Calculated properties

compound & case & functional & remark & result \\
\hline
bare Ru(0001) & reaction Ru(tmm)(CO)3 → Ru(tmm)(CO)2* + CO* (Ru(tmm)(CO)3 = tricarbonyl(trimethylenemethane)ruthenium) at a full inhibitor layer of aniline (bound by aniline → C6H6N* + ½ H2; 1.9 per nm²), 1.57 nm² cell, gas at 10 Pa & transition-state theory on r2SCAN+rVV10 & not checked against measurements; with estimated vibrations & Arrhenius activation energy at 250 °C, relative to the adsorbed state 0.15 eV; log10 of the first-order pre-exponential factor for reaction of the adsorbed species in s⁻¹ at 250 °C 13.1; lg(k/s⁻¹) for the reaction starting from the adsorbed state, 250 °C 11.6; log10 of the rate constant of the reverse reaction in s⁻¹ at 250 °C 9.5; log10(r$_{fwd}$ / s⁻¹) per site at 250 °C, reverse reaction neglected 4.2 \\
a-Si$_3$N$_4$ slab terminated by NH$_2$ (4.3 nm⁻²) and NH (4.3 nm⁻²) & reaction MoF6 → MoF5* + F* at a full inhibitor layer of acetic acid (bound by AcOH + NH2* → C2H3O2* + NH3; 4.3 per nm²), less one molecule per cell,, 1.16 nm² slab cell, gas phase at 10 Pa & transition-state theory on rev-vdW-DF2//r2SCAN+rVV10 & not checked against measurements; its edge-sharing tetrahedra may be unusually reactive; one patch of a glass that a learned potential made; the slab has a lower form; with estimated vibrations & Arrhenius activation energy at 400 °C, relative to the adsorbed state 0.59 eV; lg(k/s⁻¹) for the reaction starting from the adsorbed state, 400 °C 8.4; log10 of the rate constant of the reverse reaction in s⁻¹ at 400 °C 5.9; log10(r$_{fwd}$ / s⁻¹) per site at 400 °C, reverse reaction neglected -0.9 \\
OH-terminated amorphous SiO$_2$ (4.1 OH nm⁻²) & reaction O-H* + Ru(cymene)(chd) → O-Ru(cymene)(chd·H)* (Ru(cymene)(chd) = (1,3-cyclohexadiene)(p-cymene)ruthenium), 1.45 nm² slab cell, gas phase at 10 Pa & transition-state theory on HSE06-D3(BJ)//r2SCAN+rVV10 & r2SCAN+rVV10 missed its lab check on sticking probabilities; a lower path may exist; one patch of a glass that a learned potential made; the saddle may be that of another motion; the slab has a lower form & Arrhenius activation energy at 250 °C, relative to the adsorbed state 0.73 eV; lg(k/s⁻¹) for the reaction starting from the adsorbed state, 250 °C 5.0; log10 of the rate constant of the reverse reaction in s⁻¹ at 250 °C 8.4; log10(r$_{fwd}$ / s⁻¹) per site at 250 °C, reverse reaction neglected 2.0 \\
clean tungsten (110) surface & reaction HfCp(NMe2)3 → C11H22HfN3* + H* (by C-H scission; HfCp(NMe2)3 = (cyclopentadienyl)tris(dimethylamido)hafnium) at a full inhibitor layer of N,N-dimethylaniline (bound by PhNMe2 → C8H10N* + ½ H2; 2.0 per nm²), 1.48 nm² slab cell, gas phase at 10 Pa & transition-state theory on optB88-vdW//r2SCAN+rVV10 & not checked against measurements; with estimated vibrations & Arrhenius activation energy at 250 °C, relative to the adsorbed state 1.55 eV; lg(k/s⁻¹) for the reaction starting from the adsorbed state, 250 °C -6.7; log10 of the reactive sticking coefficient at 250 °C -16.3 \\
OH-terminated amorphous HfO$_2$ (6.7 OH nm⁻²) & reaction O-H* + Hf(OtBu)4 → O-Hf(OtBu)3* + tBuOH (Hf(OtBu)4 = tetrakis(tert-butoxo)hafnium) at a full inhibitor layer of bis(dimethylamino)dimethylsilane (bound by SiMe2(NMe2)2 + H* → SiC4H12N* + C2H7N; 1.7 per nm²), less one molecule per cell,, 1.19 nm² slab cell, gas phase at 10 Pa & transition-state theory on optB88-vdW//r2SCAN+rVV10 & not checked against measurements; crowded by its periodic images; one patch of a glass that a learned potential made; with estimated vibrations & Arrhenius activation energy at 250 °C, relative to the adsorbed state 0.42 eV; lg(k/s⁻¹) for the reaction starting from the adsorbed state, 250 °C 5.4 \\
clean copper (111) surface & reaction HfCp(NMe2)3 → C11H22HfN3* + H* (by C-H scission; HfCp(NMe2)3 = (cyclopentadienyl)tris(dimethylamido)hafnium) at a full inhibitor layer of 1,2,4-triazole (bound by triazole → C2H2N3* + ½ H2; 5.4 per nm²), 1.48 nm² slab cell, gas phase at 10 Pa & transition-state theory on optB88-vdW//r2SCAN+rVV10 & not checked against measurements; an unconfirmed saddle; the inhibitors move aside, over an unknown barrier; with estimated vibrations & Arrhenius activation energy at 250 °C, relative to the adsorbed state 1.40 eV; lg(k/s⁻¹) for the reaction starting from the adsorbed state, 250 °C -0.4; log10 of the rate constant of the reverse reaction in s⁻¹ at 250 °C -1.2; log10 of the reactive sticking coefficient at 250 °C -4.3 \\
amorphous Al2O3 with 7.2 OH per nm² & reaction O-H* + SiPh(OMe)3 → O-SiPh(OMe)2* + MeOH (SiPh(OMe)3 = trimethoxy(phenyl)silane), 2.22 nm² cell, gas at 10 Pa & transition-state theory on optB88-vdW//r2SCAN+rVV10 & r2SCAN+rVV10 missed its lab check on sticking probabilities; a higher saddle may lie on the way; a lower path may exist; an unconfirmed saddle; one patch of a glass that a learned potential made; the saddle may be that of another motion; the slab has a lower form; with estimated vibrations & Arrhenius activation energy at 250 °C, relative to the adsorbed state 0.44 eV; lg(k/s⁻¹) for the reaction starting from the adsorbed state, 250 °C 8.8; log10 of the rate constant of the reverse reaction in s⁻¹ at 250 °C 8.5; log10 of the reactive sticking coefficient at 250 °C 0.0 \\
TiN (100), bare & reaction MoOF4 → MoOF3* + F* at a full inhibitor layer of butanethiol (bound by BuSH → C4H9S* + ½ H2; 5.6 per nm²), 1.78 nm² slab cell, gas phase at 10 Pa & transition-state theory on r2SCAN+rVV10 & not checked against measurements; from a constrained structure, not a true saddle; its electronic state is in doubt; other bonds change too; the adsorbed precursor is ionized, so this holds only at about one per cell; the inhibitors move aside, over an unknown barrier; the reference layer relaxed to a lower form; the top may be a constrained point on the way into the layer; with estimated vibrations & Arrhenius activation energy at 400 °C, relative to the adsorbed state 1.29 eV; log10 of the first-order pre-exponential factor for reaction of the adsorbed species in s⁻¹ at 400 °C 12.2; lg(k/s⁻¹) for the reaction starting from the adsorbed state, 400 °C 2.5 \\